SiF$_3$CH$_3$(a) → CH$_3$(a) + SiF$_3$(a) on the molybdenum (110) surface / rev-vdW-DF2 (remark: this method missed its lab check; the saddle is mainly another motion than the bond's breaking) / activation energy from the adsorbed reactant 0.43 eV / TS energy vs. gas-phase reactant 0.11 eV
reaction Ni(CO)4* → Ni(CO)3* + CO* on Ni/Si-terminated NiSi(111) precovered with 2.6 H per nm², supercell area of 1.16 nm² / optB88-vdW//rev-vdW-DF2 (remark: the same calculation in rev-vdW-DF2 missed its lab check on clean surfaces' barriers; an adsorbed state may be short-lived; only an estimate, as no saddle converged) / activation energy from the adsorbed reactant 0.03 eV
reaction Ti(CH3)2Cp2* → Ti(cyclo[CCHCHCHCH])(CH3)2(Cp)* + H* on Si-terminated C49-TiSi2(021) (axes a < c < b) / RPBE//rev-vdW-DF2 (remark: the barrier may be far too high, as the path may not begin at the reactant's lowest pose) / activation energy from the adsorbed reactant 1.83 eV / TS energy vs. gas-phase reactant 1.83 eV
CCHC(CHC)CHC(a) → CCHCCHC(a) + CHC(a) on the cobalt (0001) surface / r2SCAN+rVV10//rev-vdW-DF2 (remark: the same calculation in rev-vdW-DF2 missed its lab check; its magnetic state may differ from rev-vdW-DF2's) / activation energy from the adsorbed reactant 1.20 eV
dissociation of adsorbed CH$_3$N(C)CH$_2$CH$_2$NC into adsorbed CH$_3$N(C)CH$_2$CHNC and H on the Al/Co-terminated CoAl(110) surface / optB88-vdW//rev-vdW-DF2 (remark: the same calculation in rev-vdW-DF2 missed its lab check) / activation energy from the adsorbed reactant 1.41 eV
(CH$_3$)$_3$CNH_ads → (CH$_3$)$_3$CN_ads + H_ads on silicon-terminated tetragonal WSi$_2$(112) / r2SCAN+rVV10//rev-vdW-DF2 (remark: the same calculation in rev-vdW-DF2 missed its lab check) / activation energy from the adsorbed reactant 1.50 eV
formation of Ru* and F* from RuF* on the Ru(0001) surface with B preadsorbed at an areal density of 23.6 nm⁻², supercell area of 1.02 nm² / RPBE//rev-vdW-DF2 (remark: the layer has a lower arrangement that the search missed; the search may have missed a lower arrangement of the layer; only an estimate, as no saddle converged; the top lies below the separated reactants or products) / activation energy from the adsorbed reactant -0.02 eV / transition-state energy relative to that on the clean surface, both referenced to the gas phase -2.25 eV
reaction dmap* → CH3N(CH2)CH2CH(CH3)O* + H* on Ni(111), dmap: 1-dimethylamino-2-propoxide / r2SCAN+rVV10//rev-vdW-DF2 (remark: the same calculation in rev-vdW-DF2 missed its lab check) / activation energy from the adsorbed reactant 0.90 eV
reaction Hf(HN(CH3)2)(N(CH3)2)2(NH)* → Hf(N(CH3)2)2(NH)* + HN(CH3)2* on Hf/N-terminated HfN(100) / rev-vdW-DF2 (remark: this method missed its lab check; the program warned about an electronic state) / activation energy from the adsorbed reactant 1.09 eV
CNC(CH3)NCHO* → CHNC(CH3)NC* + O* on Ir(111) / optB88-vdW//rev-vdW-DF2 (remark: the same calculation in rev-vdW-DF2 missed its lab check) / activation energy from the adsorbed reactant 1.08 eV
*SiBr$_3$CH$_3$ → *SiBr$_3$ + *CH$_3$ on the Si-terminated (112) facet of tetragonal-phase MoSi$_2$ / RPBE//rev-vdW-DF2 (remark: the reactant is unbound in this method, so this means little) / activation energy from the adsorbed reactant 1.67 eV
reaction SiCl* → Cl* + Si* on Ru/Si-terminated CsCl-type RuSi(110) / rev-vdW-DF2 (remark: this method missed its lab check) / activation energy from the adsorbed reactant 0.82 eV
elementary step Ir(CH$_2$CHCH$_2$)(CO)$_2$* → Ir(CO)$_2$* + CH$_2$CHCH$_2$* on IrAl(110) with mixed Al/Ir termination / optB88-vdW//rev-vdW-DF2 (remark: the same calculation in rev-vdW-DF2 missed its lab check) / activation energy from the adsorbed reactant 0.81 eV
the reaction CH3NH2* → CH3* + NH2* on Rh(111) / rev-vdW-DF2 (remark: this method missed its lab check) / activation energy from the adsorbed reactant 2.02 eV / TS energy vs. gas-phase reactant 0.68 eV
elementary step Mo(NH)Cl$_2$* → Mo(HCl)NCl* on β-Mo$_2$N(001) with Mo/N termination / RPBE//rev-vdW-DF2 (remark: only an estimate, as no saddle converged) / activation energy from the adsorbed reactant 1.88 eV
surface reaction Ta(NH$_3$)Br$_4$* → TaBr$_4$* + NH$_3$* on the N termination of ε-phase TaN(10-11) / rev-vdW-DF2 (remark: this method missed its lab check) / activation energy from the adsorbed reactant 1.24 eV
surface decomposition of CH$_3$CH(CH$_3$)NCH$_2$* to CH$_3$CH(CH$_3$)NCH* + H* on the Si termination of CoSi$_2$(111) / rev-vdW-DF2 (remark: this method missed its lab check) / activation energy from the adsorbed reactant 0.65 eV / TS energy vs. gas-phase reactant -0.85 eV
reaction SiH3N(CH3)2* → SiH2N(CH3)2* + H* on Ni-terminated δ-Ni2Si(100) (axes b < a < c) precovered with 1.3 iPr-amd per nm², 1.57 nm² cell, iPr-amd: N,N'-diisopropylacetamidinate / rev-vdW-DF2 (remark: this method missed its lab check on clean surfaces' barriers; the surface itself rearranges; the layer rearranges into a higher form than its reference, and a lower one may exist) / activation energy from the adsorbed reactant 0.21 eV
CH$_3$NH* → CH$_3$* + NH* reaction on silicon-terminated MnP-type RhSi(011) (axes b < a < c) / rev-vdW-DF2 (remark: this method missed its lab check) / activation energy from the adsorbed reactant 2.72 eV
the reaction AlH2Cl* → AlH2* + Cl* on Cu(111) / rev-vdW-DF2 (remark: this method missed its lab check) / activation energy from the adsorbed reactant 0.49 eV / TS energy vs. gas-phase reactant -1.13 eV
surface decomposition of Si$_2$H$_6$* to SiH$_3$SiH$_2$* + H* on the Si termination of NiSi$_2$(111) / optB88-vdW//rev-vdW-DF2 (remark: the same calculation in rev-vdW-DF2 missed its lab check) / activation energy from the adsorbed reactant 0.60 eV / TS energy vs. gas-phase reactant 0.16 eV
the reaction AlBr3* → AlBr2* + Br* on Al-terminated γ-TiAl(110) / r2SCAN+rVV10//rev-vdW-DF2 (remark: the same calculation in rev-vdW-DF2 missed its lab check; the slab's lower magnetic state isn't used) / activation energy from the adsorbed reactant 0.10 eV / TS energy vs. gas-phase reactant -2.13 eV
dissociation of adsorbed NH$_2$ into adsorbed NH and H on the Co/Si-terminated CoSi(100) surface / rev-vdW-DF2 (remark: this method missed its lab check) / activation energy from the adsorbed reactant 1.52 eV
the reaction Ir(acac)* → Ir* + acac* on Si-terminated IrSi(011) (axes b < a < c), acac: acetylacetonate / optB88-vdW//rev-vdW-DF2 (remark: the same calculation in rev-vdW-DF2 missed its lab check; the barrier may be too low, as DFT didn't follow the whole path) / activation energy from the adsorbed reactant 0.78 eV
surface decomposition of AlH$_3$Cl* to AlH$_2$Cl* + H* on the Al termination of RuAl(100) / RPBE//rev-vdW-DF2 / activation energy from the adsorbed reactant 0.93 eV
AlH$_3$Cl(ads) → AlH$_3$(ads) + Cl(ads) on the W(110) surface / rev-vdW-DF2 (remark: this method missed its lab check) / activation energy from the adsorbed reactant 0.43 eV
reaction Ti(N(CH3)2)2(Cp)* → Ti(N(CH3)2)(Cp)* + N(CH3)2* on Si-terminated TiSi(210) (axes b < c < a) / r2SCAN+rVV10//rev-vdW-DF2 (remark: the same calculation in rev-vdW-DF2 missed its lab check) / activation energy from the adsorbed reactant 0.43 eV
the reaction AlHCl2* → AlCl2* + H* on Al-terminated θ-CuAl2(001) / optB88-vdW//rev-vdW-DF2 (remark: the same calculation in rev-vdW-DF2 missed its lab check) / activation energy from the adsorbed reactant 0.39 eV / TS energy vs. gas-phase reactant -1.37 eV
Nb–ligand bond breaking in Nb(N(CH$_3$)$_2$)3* to form Nb(N(CH$_3$)$_2$)2* and N(CH$_3$)$_2$* on the Si-terminated NbSi$_2$(10-12) slab / RPBE//rev-vdW-DF2 (remark: the surface itself rearranges; the barrier may be too low, as DFT didn't follow the whole path) / activation energy from the adsorbed reactant 1.14 eV
dissociation of adsorbed CH$_3$NH$_2$ into adsorbed CH$_3$NH and H on the Al/Ni-terminated NiAl(110) surface / optB88-vdW//rev-vdW-DF2 (remark: the same calculation in rev-vdW-DF2 missed its lab check) / activation energy from the adsorbed reactant 1.11 eV / TS energy vs. gas-phase reactant 0.01 eV
surface decomposition of CH$_3$NH* to CH$_2$NH* + H* on the Si termination of Mo$_5$Si$_3$(110) / r2SCAN+rVV10//rev-vdW-DF2 (remark: the same calculation in rev-vdW-DF2 missed its lab check) / activation energy from the adsorbed reactant 1.86 eV
Al–ligand bond scission in Al(CH$_3$CH(CH$_2$)CH$_3$)Br* yielding AlBr* and CH$_3$CH(CH$_2$)CH$_3$* on the Al/Sc-terminated (111) surface of Al$_3$Sc / optB88-vdW//rev-vdW-DF2 (remark: the same calculation in rev-vdW-DF2 missed its lab check) / activation energy from the adsorbed reactant 1.21 eV